{"formula": "HfPtSi2", "sg": "Pmc21", "case": "-2.4% biaxial strain in the (010) plane", "xc": "r²SCAN", "volume [A^3/atom]": 16}
{"formula": "ordered Ba0.5Sr0.5TiO3", "sg": "P4/mmm", "case": "under uniaxial strain of -1.2% in the [100] direction", "xc": "PET-OMAD-S (machine-learned potential)", "volume [A^3/atom]": 12}
{"formula": "ordered CdS0.5Se0.5", "sg": "Cm", "xc": "PET-OMAD-S (machine-learned potential)", "volume [A^3/atom]": 26}
{"formula": "LuLaRu6Si4", "sg": "P6/mmm", "case": "-3% biaxial strain in the (0001) plane", "xc": "GGA-PBEsol", "volume [A^3/atom]": 15}
{"formula": "Ti5NbC3N3", "sg": "P3m1", "case": "-2% uniaxial strain along [1-100]", "xc": "GGA-PBE", "volume [A^3/atom]": 10}
{"formula": "Ti2N2O", "sg": "Cmc21", "case": "under uniaxial strain of +1.5% in the [100] direction", "xc": "GGA-PBEsol", "volume [A^3/atom]": 16}
{"formula": "Ga4NPAs2", "sg": "Cm", "xc": "PET-OMat-S (machine-learned potential)", "volume [A^3/atom]": 20}
{"formula": "ZnCNi3", "sg": "Pm-3m", "case": "(001)-plane biaxial strain: +1%", "xc": "DFT-LDA", "volume [A^3/atom]": 10}